When Li2FeBr4 (Cmmm) is calculated with r2SCAN+U, the volume is 23.4 Å³/atom.